DFT results

compound & space group & case & functional & result \\
\hline
InB$_7$N$_8$ & Amm2 & - & rev-vdW-DF2 & longest distance from N to its first shell of neighbours 1.572 Å \\
AlB$_3$N$_4$ & Pmm2 & pressurized to 3 GPa & PBE+D3(BJ) & longest distance from N to its first shell of neighbours 1.582 Å; change in volume -6.774 % \\
ordered Ta$_{0.5}$Nb$_{0.5}$N & Pmm2 & - & LDA & longest distance from N to its first shell of neighbours 2.222 Å \\
indium gallium aluminum nitride InGaAl6N8 & Pm & -2.4% [010] uniaxial strain & GGA-PBEsol & longest distance from N to its first shell of neighbours 2.131 Å; mean transverse strain 0.587 % \\
ZnGa$_6$SiN$_8$ & Pm & pressurized to 6 GPa & GGA-PBEsol & longest distance from N to its first shell of neighbours 2.071 Å; change in volume -2.895 % \\
ordered Ge$_{2.5}$Si$_{0.5}$N$_4$ & Pm & (100) plane strained biaxially by +2% & GGA-PBEsol & longest distance from N to its first shell of neighbours 1.887 Å; strain normal to the (100) plane -1.680 % \\
ordered W$_{0.25}$Mo$_{0.75}$N & C2/m & under uniaxial strain of -1.5% in the [010] direction & r²SCAN & longest distance from N to its first shell of neighbours 2.221 Å; mean transverse strain 0.348 % \\
InGaAlN3 & Imm2 & +2.4% biaxial strain in the (001) plane & GGA-PBEsol & longest distance from N to its first shell of neighbours 2.145 Å; strain normal to the (001) plane -2.995 % \\
B3N2P & Imm2 & -1.6% uniaxial strain along [100] & r²SCAN & longest distance from N to its first shell of neighbours 1.648 Å; mean transverse strain 0.174 % \\
ordered In$_{0.5}$Al$_{0.5}$N & Pna2$_1$ & under uniaxial strain of +2% in the [010] direction & r²SCAN & longest distance from N to its first shell of neighbours 1.908 Å; mean transverse strain -0.580 % \\
HfZr$_2$N$_3$ & Immm & - & r²SCAN & longest distance from N to its first shell of neighbours 2.313 Å \\
ordered Ge$_{1.5}$Si$_{1.5}$N$_4$ & C2 & under uniaxial strain of -3% in the [001] direction & GGA-PBEsol & longest distance from N to its first shell of neighbours 1.871 Å; mean transverse strain 1.063 % \\
ScIn7N8 & C2/m & -1% uniaxial strain along [001] & GGA-PBE & longest distance from N to its first shell of neighbours 2.375 Å; mean transverse strain 0.253 % \\
WMo$_6$CrN$_8$ & Pm & (001) plane strained biaxially by +2% & LDA & longest distance from N to its first shell of neighbours 2.219 Å; strain normal to the (001) plane -1.085 % \\
InGa$_5$N$_6$ & Cm & (001) plane strained biaxially by -2% & GGA-PBE & longest distance from N to its first shell of neighbours 2.143 Å; strain normal to the (001) plane 1.479 % \\
Hf$_2$WMoN$_4$ & C2/m & under uniaxial strain of +2.4% in the [010] direction & r²SCAN & longest distance from N to its first shell of neighbours 2.263 Å; mean transverse strain -0.582 % \\
ordered W$_{0.5}$Mo$_{0.5}$N & Pmm2 & (010) plane strained biaxially by -1% & LDA & longest distance from N to its first shell of neighbours 2.187 Å; strain normal to the (010) plane 0.726 % \\
HfSnGeSi$_3$N$_8$ & Pm & pressurized to 4.5 GPa & GGA-PBE & longest distance from N to its first shell of neighbours 2.064 Å; change in volume -3.262 % \\
Ta3CN2 & Amm2 & +2.25% uniaxial strain along [010] & GGA-PBEsol & longest distance from N to its first shell of neighbours 2.197 Å; mean transverse strain -0.575 % \\
Ti$_4$CN$_3$ & C2/m & (001) plane strained biaxially by +2.4% & GGA-PBEsol & longest distance from N to its first shell of neighbours 2.180 Å; strain normal to the (001) plane -1.190 % \\
ZrSi5N8 & Pm & -0.8% biaxial strain in the (100) plane & GGA-PBE & longest distance from N to its first shell of neighbours 1.832 Å; strain normal to the (100) plane 0.668 % \\
Zn4SnGeSi2N8 & P1 & -2% biaxial strain in the (001) plane & GGA-PBE & longest distance from N to its first shell of neighbours 2.101 Å; strain normal to the (001) plane 1.541 % \\
boron nitride & Fmm2 & pressurized to 3 GPa & rev-vdW-DF2 & longest distance from N to its first shell of neighbours 1.446 Å; change in volume -6.290 % \\
Nb$_7$MoN$_8$ & Pmm2 & (010) plane strained biaxially by -1.6% & GGA-PBE & longest distance from N to its first shell of neighbours 2.224 Å; strain normal to the (010) plane 0.934 % \\
ordered Sc$_{0.75}$In$_{0.25}$N & C2/m & (001) plane strained biaxially by +2.25% & GGA-PBE & longest distance from N to its first shell of neighbours 2.401 Å; strain normal to the (001) plane -1.432 % \\
Co$_3$Ni$_3$Cd$_2$N$_2$ & Pmmm & - & GGA-PBEsol & longest distance from N to its first shell of neighbours 1.925 Å \\
ordered Ge$_{0.5}$Si$_{2.5}$N$_4$ & Pm & under uniaxial strain of +2% in the [010] direction & r²SCAN & longest distance from N to its first shell of neighbours 1.832 Å; mean transverse strain -0.371 % \\
HfVN2 & Pmmm & -0.75% biaxial strain in the (001) plane & GGA-PBE & longest distance from N to its first shell of neighbours 2.195 Å; strain normal to the (001) plane 0.262 % \\
TaNb$_2$N$_3$ & Cm & (001) plane strained biaxially by +3% & GGA-PBE & longest distance from N to its first shell of neighbours 2.306 Å; strain normal to the (001) plane -1.653 % \\
InAl3N4 & Cm & +1% uniaxial strain along [001] & GGA-PBEsol & longest distance from N to its first shell of neighbours 2.122 Å; mean transverse strain -0.264 % \\
Hf3Nb4C3N4 & Cm & +1% uniaxial strain along [010] & r²SCAN & longest distance from N to its first shell of neighbours 2.362 Å; mean transverse strain -0.246 % \\
ScInAl4N6 & Cm & +0.75% biaxial strain in the (010) plane & GGA-PBEsol & longest distance from N to its first shell of neighbours 2.191 Å; strain normal to the (010) plane -0.599 % \\